{"formula": "P diffusion along the (11-23)[1-100] symmetric tilt grain boundary in hcp Ru", "xc": "r2SCAN", "remark": "this method missed its lab check", "E_segr vs the solute in its ground-state site in bulk Ru (<0 = bound) [eV]": -1.71}
{"formula": "InGaZnO4", "sg": "P2/m", "case": "defect pair of nitrogen replacing oxygen and nitrogen replacing oxygen, Ga and Zn ordered in rows, charge -1, spin 1/2, on the O site with 2 Ga and 2 Zn at a mean 2.03 Å and the O site with 2 Ga and 2 Zn at a mean 2.03 Å, about C1 symmetry, nucleus: O with 2 Ga at 1.87 to 2.19 Å and 2 Zn at 1.97 Å, 2.77 Å from the atom with the most spin", "xc": "DD-PBE0 on HSE06 geometries", "¹⁷O isotropic hyperfine coupling constant [MHz]": -13.6, "anisotropic ¹⁷O hyperfine coupling constant b (A∥ = a + 2b) [MHz]": -5.59, "Voronoi spin population of the atom [electrons]": 0.029}
{"formula": "amorphous Ga-Zn oxide (Ga:Zn = 1:1)", "case": "O atom (bonded to 1 Ga and 2 Zn; 2.78 Å from the defect) at an O vacancy holding two H (charge +2; as one H on metal and a hydroxyl; the missing O was bonded to 1 Ga and 2 Zn; nearest metals Ga at 1.7 Å, Zn at 2.1 Å, Zn at 2.1 Å, Zn at 2.9 Å and Zn at 3.8 Å)", "xc": "r2SCAN", "remark": "not checked against measurements; a learned potential made the glass; without the cell's charged background, about 0.2 eV higher per unit of positive charge; with the core hole its sign may differ", "O 1s binding energy shift without final-state effects, relative to the O average in the defect-free film [eV]": 0.08, "O 1s binding energy shift in the initial-state approximation, relative to the same atom without the defect [eV]": 0.48}
{"formula": "AlN", "case": "carbon replacing aluminum, net spin 1 μB at charge 0 and 0 μB at charge -1", "xc": "HISS", "remark": "such barriers missed their lab check, and real ones can be far lower", "ΔE_b for electron capture, q = 0 (classical, from potential energy curves along the configuration coordinate) [eV]": 0.02, "Marcus barrier for conduction-band electron capture by the 0 charge state [eV]": 0.01, "hole capture barrier from Marcus theory (initial charge state -1) [eV]": 1.14}